First-principles data

| crystal | symmetry | functional | remark | magnetic moment [μB per atom] |
|---|---|---|---|---|
| Ba3Zr2S7 | C2/m | r2SCAN+rVV10 | - | 0.0 |
| Sr4YBi2AlO12 | P21/c, #14 | r2SCAN+rVV10 | - | 0.0 |
| TiTaN2 | P4/mmm, #123 | DFT (r2SCAN) | - | 0.0 |
| RbHfAsSe | R3m, #160 | DFT (r2SCAN) | - | 0.0 |
| Y2Zr4C3N3 | P-3m1, #164 | DFT (r2SCAN) | - | 0.0 |
| Ni16Si31B | I-43m, #217 | DFT (r2SCAN) | - | 0.0 |
| PtSnSe | Pca21 | r2SCAN+rVV10 | - | 0.0 |
| BeZr2SiTe2 | P-4m2, #115 | DFT (r2SCAN) | the magnetic order is undecided | 0.0 |
| WO2 | R3m, #160 | r2SCAN+D4 | - | 0.0 |
| MgSn2WO6 | R3, #146 | hybrid DFT (HSE06) | - | 0.0 |
| Sm6Ge3Se14 | P3 | r2SCAN+rVV10 | 4f moments left out | 0.0 |
| TaNi2Cu | C2/m, #12 | DFT (r2SCAN) | - | 0.0 |
| ZnFe2(SeO4)4 | P-1, #2 | r2SCAN+U | the magnetic order is undecided | 0.1 |
| MgAg6Al2 | Immm, #71 | DFT (r2SCAN) | - | 0.0 |
| Pb2Zr11N10 | R-3m, #166 | DFT (r2SCAN) | - | 0.0 |
| NbSbO5 | P21/c, #14 | DFT (r2SCAN) | - | 0.0 |